transition state of the gas-phase abstraction Ru(acac)2(CO)2 + H → Ru(CH3C(O)CHC(CH2)O)(acac)(CO)2 + H2, doublet path; acac: acetylacetonate by ωB97X-D3(BJ) => magnitude of the imaginary vibrational frequency 1488 1/cm, net charge of the first reactant fragment from Hirshfeld population analysis 0.01 e, net unpaired spin population on the atoms from the first reactant 0.55
activated complex in the gas-phase reaction between MoO$_2$Br$_2$ and cyclic OSiH$_2$OSiH$_2$OSiH$_2$ yielding MoO$_2$(OSiH$_2$OSiH$_2$OSiH$_2$Br)Br, singlet path; second reactant: a molecular model of a siloxane ring of three Si; surface modeled: silica by ωB97X-D3(BJ) => magnitude of the imaginary vibrational frequency 64 1/cm, net charge of the first reactant fragment from Hirshfeld population analysis 0.07 e
the transition state of the gas-phase ligand exchange SiBr4 + Zn(C2H5)2 → SiBr3CH2CH3 + Zn(C2H5)Br, singlet path by ωB97X-D3(BJ) => magnitude of the imaginary vibrational frequency 191 1/cm, bond length d_Br–Zn of the additional bond between the two reacting species 2.77 angstrom, Br–Zn Mayer BO (additional inter-reactant bond) 0.23, bond length d_Si–Zn of the additional bond between the two reacting species 2.75 angstrom, Si–Zn Mayer BO (additional inter-reactant bond) 0.13, net charge of the first reactant fragment from Hirshfeld population analysis -0.03 e
SiH$_2$Cl$_2$ + AlI$_3$ → SiHCl$_2$I + AlHI$_2$ ligand-exchange transition state in the gas phase, on the singlet potential energy surface by ωB97X-D3(BJ) => magnitude of the imaginary vibrational frequency 116 1/cm, bond length d_Si–Al of the additional bond between the two reacting species 3.06 angstrom, Si–Al Mayer BO (additional inter-reactant bond) 0.13, net charge of the first reactant fragment from Hirshfeld population analysis -0.07 e
transition state of the gas-phase oxidative addition WCp2 + SiH2Cl2 → WH(SiHCl2)Cp2, via the spin-triplet route by ωB97X-D3(BJ) => magnitude of the imaginary vibrational frequency 284 1/cm, bond length d_C–Si of the additional bond between the two reacting species 2.83 angstrom, C–Si Mayer BO (additional inter-reactant bond) 0.13, net charge of the first reactant fragment from Hirshfeld population analysis 0.38 e, net unpaired spin population on the atoms from the first reactant 1.79
the transition state of the gas-phase protolysis SiH2Cl2 + (CH3)3CNH2 → SiH2ClNHC(CH3)3 + HCl, singlet path by ωB97X-D3(BJ) => magnitude of the imaginary vibrational frequency 190 1/cm, net charge of the first reactant fragment from Hirshfeld population analysis -0.27 e
TaCl$_5$ + SiH(CH$_3$)$_3$ → TaHCl$_4$ + SiCl(CH$_3$)$_3$ ligand-exchange transition state in the gas phase, on the singlet potential energy surface by ωB97X-D3(BJ) => magnitude of the imaginary vibrational frequency 161 1/cm, bond length d_Ta–Si of the additional bond between the two reacting species 3.29 angstrom, Ta–Si Mayer BO (additional inter-reactant bond) 0.16, net charge of the first reactant fragment from Hirshfeld population analysis -0.09 e
transition state of the gas-phase reaction Ti(N(CH3)2)4 + SiH(NH2)3 → TiH(N(CH3)2)3 + Si(NH2)3(N(CH3)2), singlet path; second reactant: a molecular model of a hydride on nitride; surface modeled: silicon nitride by ωB97X-D3(BJ) => magnitude of the imaginary vibrational frequency 139 1/cm, net charge of the first reactant fragment from Hirshfeld population analysis 0.05 e
saddle point of the gas-phase WF$_6$ + Si(CH$_3$)(OSiH$_3$)$_3$ → W(CH$_3$)F$_5$ + SiF(OSiH$_3$)$_3$ reaction, singlet path; second reactant: a molecular model of a methyl; surface modeled: a low-k organosilicate by ωB97X-D3(BJ) => magnitude of the imaginary vibrational frequency 217 1/cm, net charge of the first reactant fragment from Hirshfeld population analysis -0.01 e
the transition state of the gas-phase ligand exchange B(CH3)3 + Zn(C2H5)2 → B(CH2CH3)(CH3)2 + Zn(C2H5)(CH3), singlet path, step 1 of 2 by ωB97X-D3(BJ) => magnitude of the imaginary vibrational frequency 222 1/cm, bond length d_B–Zn of the additional bond between the two reacting species 2.28 angstrom, B–Zn Mayer BO (additional inter-reactant bond) 0.12, net charge of the first reactant fragment from Hirshfeld population analysis -0.16 e
the transition state of the gas-phase oxidative addition Rh(MeCp) + HI → RhH(MeCp)I, triplet path by ωB97X-D3(BJ) => magnitude of the imaginary vibrational frequency 518 1/cm, net charge of the first reactant fragment from Hirshfeld population analysis -0.14 e, net unpaired spin population on the atoms from the first reactant 1.90
MoBr$_4$ + AlH$_3$ → MoHBr$_3$ + AlH$_2$Br ligand-exchange transition state in the gas phase, via the spin-triplet route by ωB97X-D3(BJ) => magnitude of the imaginary vibrational frequency 34 1/cm, bond length d_Mo–Al of the additional bond between the two reacting species 2.99 angstrom, Mo–Al Mayer BO (additional inter-reactant bond) 0.21, bond length d_Br–Al of the additional bond between the two reacting species 2.50 angstrom, Br–Al Mayer BO (additional inter-reactant bond) 0.54, net charge of the first reactant fragment from Hirshfeld population analysis 0.10 e
the transition state of the gas-phase abstraction Ru(EtCp)(dmpd) + CH3 → Ru(CH3C(CH2)CHC(CH2)CH2)(EtCp) + CH4, doublet path; dmpd: 2,4-dimethylpentadienyl by ωB97X-D3(BJ) => magnitude of the imaginary vibrational frequency 1735 1/cm, net charge of the first reactant fragment from Hirshfeld population analysis 0.02 e, net unpaired spin population on the atoms from the first reactant 0.47
the transition state of the gas-phase silylation ZrCl4 + SiHCl3 → Zr(SiCl3)Cl3 + HCl, singlet path by ωB97X-D3(BJ) => magnitude of the imaginary vibrational frequency 432 1/cm, bond length d_Zr–Cl of the additional bond between the two reacting species 2.77 angstrom, Zr–Cl Mayer BO (additional inter-reactant bond) 0.35, net charge of the first reactant fragment from Hirshfeld population analysis -0.07 e
saddle point of the gas-phase SiCl$_3$(CH$_2$CH$_2$CH$_3$) + Si(OSiH$_3$)$_3$ → SiCl$_2$(CH$_2$CH$_2$CH$_3$) + SiCl(OSiH$_3$)$_3$ reaction, doublet path; second reactant: a molecular model of an E′ centre, which is a threefold Si with an unpaired electron; surface modeled: silica by ωB97X-D3(BJ) => magnitude of the imaginary vibrational frequency 115 1/cm, r(Si–Si) for the extra bond between the two reactant fragments 2.60 angstrom, Mayer bond order of the additional Si–Si bond between the two reactants 0.47, net charge of the first reactant fragment from Hirshfeld population analysis 0.05 e, net unpaired spin population on the atoms from the first reactant 0.71
SiH(CH$_3$)$_3$ + BH$_3$ → SiH$_2$(CH$_3$)$_2$ + BH$_2$CH$_3$ ligand-exchange transition state in the gas phase, on the singlet potential energy surface by ωB97X-D3(BJ) => magnitude of the imaginary vibrational frequency 243 1/cm, bond length d_Si–B of the additional bond between the two reacting species 2.38 angstrom, Si–B Mayer BO (additional inter-reactant bond) 0.25, net charge of the first reactant fragment from Hirshfeld population analysis 0.22 e